| formula | symmetry | case | method | formation energy per atom [eV/atom] | lab value |
|---|---|---|---|---|---|
| sodium lithium fluoride Na8Li25F33 | P-3m1 | - | r²SCAN+rVV10 | -3.12 | - |
| thallium zirconium bromide Tl3Zr2Br9 | P63/m | - | rev-vdW-DF2 | -1.17 | - |
| MnCl2F | C2/c | - | r²SCAN+U+rVV10 | -1.74 | - |
| hafnium chromium phosphide HfCrP | Pnma | - | r2SCAN | -0.95 | - |
| hafnium chromium germanide HfCrGe | I4/mmm | spin-unpolarized | r2SCAN | -0.38 | - |
| Ag2PSe3 | P-1 | - | r²SCAN+D4 | -0.13 | - |
| silver nickel chloride AgNi2Cl6 | C2/m | - | r2SCAN | -0.86 | - |
| Na2BaMgP2O8 | P-3 | - | r2SCAN | -2.81 | - |
| LaFeGe3 | I4mm | - | r2SCAN | -0.45 | - |
| thorium hafnium nitride ThHfN3 | Cmce | - | r2SCAN | -1.48 | - |
| Ni3Ta2Si Laves phase | - | spin-unpolarized | r2SCAN | -0.48 | - |
| MgRhSi | P4/nmm | - | r2SCAN | -0.67 | - |
| barium magnesium arsenide BaMg2As2 | I4/mmm | - | HSEsol | -1.07 | - |
| 4H-gallium monoselenide | - | - | r²SCAN+D3 | -0.68 | GaSe (phase not stated): formation enthalpy = -35 kcal/mol, or -0.759 eV/atom (298 K, combustion calorimetry) |
| double perovskite OsNiBa2O6 | - | - | r2SCAN | -2.06 | - |
| Lu-Pt-Pb compound LuPtPb | P-62m | - | r2SCAN | -0.89 | - |